Computed values

When an O atom (neighbours Zn at 1.90 Å (which has 4 O), Zn at 1.99 Å (4 O), Zn at 2.01 Å (4 O), Zn at 2.05 Å (4 O); 2.31 Å from the defect) at interstitial H (charge -1; as H on metal; nearest metals Zn at 1.8 Å, In at 1.9 Å, Zn at 2.0 Å, Zn at 3.0 Å and In at 3.1 Å) in a-InZnO (In:Zn = 1:1) is calculated with DFT-r2SCAN (remark: such values missed their lab check; a learned potential made the glass; it may ionize in a larger cell; usually not the lowest form at this charge; the sign means little, as η is near 1), the C_Q(¹⁷O) is -2.33 MHz and the asymmetry parameter η of the electric field gradient tensor is 0.98.

We ran PBEsol on rescaled r2SCAN geometries on chlorine trapped by the iridium vacancy in cubic AlIr (Pm-3m) (remark: not checked against measurements; the real crystal is probably full of vacancies, unlike this ideal one; the small cell strains the interstitial, raising its energy) and found that its log₁₀(N_vac/N_host) for a trapped Cl fraction of 0.5 at T = 100 °C is -62.8, its log₁₀(N_vac/N_host) for a trapped Cl fraction of 0.5 at T = 400 °C is -35.3 and its log₁₀(N_vac/N_host) for a trapped Cl fraction of 0.5 at T = 800 °C is -22.5.

When an O atom (bonded to 1 In, 1 Ga and 2 Zn; 2.61 Å from the defect) at an O vacancy holding one H (charge +1; as H on metal; the missing O was bonded to 1 In, 2 Ga and 1 Zn; nearest metals Ga at 1.8 Å, Zn at 1.9 Å, In at 2.6 Å, Ga at 2.9 Å and Ga at 3.3 Å) in In-Ga-Zn oxide (amorphous, 1:3:6 metal atomic ratio) is calculated with DFT-r2SCAN (remark: such values missed their lab check; a learned potential made the glass; includes a lasting rearrangement of the glass), the C_Q(¹⁷O) is 5.14 MHz and the asymmetry parameter η of the electric field gradient tensor is 0.46.

When the reaction [C2H5O]* + MoCl5 → Cl* + [C2H5O]MoCl4 at a full inhibitor layer of ethanol (bound by EtOH → C2H5O* + ½ H2; 5.7 per nm²) on clean ruthenium (0001) surface (surface cell area 1.57 nm²) is calculated with optB88-vdW//r2SCAN+rVV10 (remark: not checked against measurements; the separated products may be too high), the energy of the separated products relative to the separated reactants is -0.51 eV.

We ran DFT-HSE06 on C on Si's site near the interface of nitrided SiO2 on the polar faces of 4H-SiC (5.8 Å into the 4H-SiC from interface 1, the Si face, (0001), of 4H-SiC against nitrided SiO2, at a site bonded to 4 C) (remark: one site in one model) and found that its integrated spin density in charge state -1 is 1 μB, its C–C bond length, the shortest bond of the C atom, in charge state -1 is 1.53 Å, its IAO charge of the C atom, charge state -1 is 0.00 e and its peak single-atom spin from Hirshfeld population analysis, on C, in the -1 charge state is 0.44 μB.

When gaseous AlI (name: aluminium monoiodide) is calculated with ωB97M-V//ωB97X-D3(BJ), the IE_v is 8.77 eV and the adiabatic ionization potential is 8.77 eV.

When an O_i-O_i pair in 4H-SiC (P63mc) (4H polytype, charge +1, spin 1/2, about Cs symmetry, nucleus: O with 1 C at 1.39 Å and 2 Si at 1.70 to 1.71 Å, part of the defect, 1.39 Å from the atom with the most spin) is calculated with DFT-HSE06 (remark: this charge is never the stable one), the spin-up minus spin-down p occupation in the atom's PAW sphere is 0.013 electrons.

We ran detailed balance with unit sticking on rev-vdW-DF2 on IrF3(ads) on IrSi(011) (b < a < c setting) with outermost Si layer (remark: this method missed its lab check on binding energies; some starts fell apart, so it may be short-lived) and found that its log10 of the thermal desorption rate constant k_des in s⁻¹ at 200 °C is -35.3, its log10 of the thermal desorption rate constant k_des in s⁻¹ at 300 °C is -26.0 and its log10 of the thermal desorption rate constant k_des in s⁻¹ at 400 °C is -19.4.